Calculated properties

PBEsol on r2SCAN geometries predicts that Mn on Ag's site at the coherent twin boundary on (111) in Ag in Fm-3m (remark: not checked against measurements) has an E_seg at the site nearest the fault plane, negative for binding of 0.008 eV. DFT-HSE06 gives Sb_C in diamond (carbon) (net spin 0 μB at charge +1 and 1 μB at charge 0) (remark: such energies were too low in their lab check) a vertical emission energy for radiative electron capture at charge state +1 of 0.07 eV, a vertical photoionization energy for electron emission from charge state 0 of 0.39 eV, a vertical emission energy for recombination of a valence band hole with the defect in charge state 0 of 4.90 eV and a vertical photoionisation energy for hole release from charge state +1 of 5.23 eV. transition-state theory on HSE06-D3(BJ)//r2SCAN+rVV10 gives the reaction Ru(tmm)(CO)3 → Ru(tmm)(CO)2* + CO (Ru(tmm)(CO)3 = tricarbonyl(trimethylenemethane)ruthenium) at a full inhibitor layer of trichloro(propyl)silane (bound by Si(nPr)Cl3 + H* → SiC3H7Cl2* + HCl; 2.6 per nm²), less one molecule per cell, on amorphous Si3N4 with 4.3 NH2 and 4.3 NH per nm² (1.16 nm² cell, gas at 10 Pa) (remark: not checked against measurements; an unconfirmed saddle; its edge-sharing tetrahedra may be unusually reactive; one patch of a glass that a learned potential made; the slab has a lower form; with estimated vibrations) an Arrhenius Ea of the reaction from the adsorbed state at 250 °C of 1.98 eV, a log10[k(250 °C)/s⁻¹] for the adsorbed precursor state reacting of -5.6, a log10 of the reverse rate constant in s⁻¹ at 250 °C of 10.7 and a log10 of the probability of reaction per gas-surface collision at 250 °C of -19.1. DFT-r2SCAN gives Gd_Ga in indium gallium zinc oxide in R3m a QTAIM charge of the Gd atom with the defect in the 0 charge state of 2.13 e. r2SCAN+rVV10 gives the band of the Si-C stretch of CH bonded to C and Si (mixed with the motion of the slab's own bonds; 2 modes per cell) at the reacting site after the step C2H2(g) → C2H2* (at the two atoms of one dimer (bare Si and bare Si)) on otherwise H-covered 3C-SiC(001)-2×1 (1.5 nm² cell) (remark: not checked against measurements; the product may have lower forms; less sure, as it couples to atoms that were held) a per-cell infrared absorption intensity for light polarized normal to the surface of 11 km/mol. DFT (LDA) predicts that La-doped wurtzite AlN with La on 33.3% of cation sites ((0001) film at -3% biaxial strain, one quasi-random Al32La16N48 cell) (remark: the same calculation in r2SCAN+rVV10 missed its lab check; functionals disagree widely) has a kt^2 of 1.1 %. RPBE//rev-vdW-DF2 predicts that CH3NCH adsorbed on the Al-terminated θ-CuAl2(001) surface (remark: the same calculation in rev-vdW-DF2 missed its lab check) has a formation energy w.r.t. CH4(g) + NH3(g) + H2(g) of 2.45 eV. DFT-r2SCAN predicts that interstitial H (charge -1) in amorphous Ga-Zn oxide (Ga:Zn = 5:1) (remark: not checked against measurements; a learned potential made the glass; without the cell's charged background, about 0.2 eV higher per unit of positive charge; with the core hole its sign may differ; some sites include a lasting rearrangement of the glass; most sites probably have a lower form) has an average over 8 defect sites of the mean initial-state O 1s core-level binding-energy shift of O atoms within 4 Å of the defect, relative to the same atoms without the defect of -0.17 eV, an initial-state O 1s binding energy shift (averaged over O atoms within 4 Å of the defect, relative to the same atoms in the defect-free structure, minimum of 8 sites) of -0.25 eV and an initial-state O 1s core-electron binding energy shift (ΔCEBE) from the same atoms in the defect-free host, averaged over O within 4 Å of the defect, maximum of 8 sites sampled of -0.06 eV. RPBE//r2SCAN+rVV10 predicts that the etch step (*Ge)2GeF2 + HF(g) → (*Ge)GeF3 + *GeH (HF breaking the Ge-Ge back bond; once the site has reacted with 1 HF) on (100) germanium with a 2×1 dimer reconstruction and every dimer atom singly H-terminated (1.28 nm² cell) (remark: r2SCAN+rVV10 missed its lab check on barriers) has an E(TS) − E(adsorbed reactants) of 1.82 eV, a relative TS energy (separated reactants = 0) of 1.68 eV and a reverse activation energy of 1.39 eV. ωB97M-V//ωB97X-D3(BJ) gives gaseous BiH2 (name: bismuth dihydride) a Bi 6p contribution to the orbital occupied by the extra electron at the optimized anion geometry of 99 % and an excess-electron orbital RMS radius (optimised anion) of 2.0 Å. transition-state theory on HSE06-D3(BJ)//r2SCAN+rVV10 predicts that the reaction O-H* + Ru(dmpd)2 → O-Ru(dmpd)* + Hdmpd (Ru(dmpd)2 = bis(2,4-dimethylpentadienyl)ruthenium) on amorphous HfO2 with 6.7×10¹⁴ OH/cm² (1.19 nm² cell, gas at 10 Pa) (remark: r2SCAN+rVV10 missed its lab check on sticking probabilities; an approximate top, which may be no true saddle; one patch of a glass that a learned potential made; the saddle may be that of another motion) has a log10 of the net rate per site in s⁻¹ at 150 °C, for this reaction in the absence of competing ones of -7.5, a log10 of the net rate per site in s⁻¹ at 250 °C, for this reaction in the absence of competing ones of -3.7, a log10 of the net rate per site in s⁻¹ at 350 °C, for this reaction in the absence of competing ones of -1.9 and a log10 of the net rate per site in s⁻¹ at 450 °C, for this reaction in the absence of competing ones of -1.8. scalar-relativistic r2SCAN predicts that an isolated pair of neutral Cs and Hg atoms (lowest electronic state found, positive if the Hg end is positive) has a dipole moment at R = 1.5 Å of -6.01 D, a dipole moment at R = 1.6 Å of -6.26 D, a dipole moment at R = 1.8 Å of -6.63 D, a dipole moment at R = 2 Å of -6.88 D, a dipole moment at R = 2.2 Å of -7.12 D and a dipole moment at R = 2.4 Å of -7.41 D.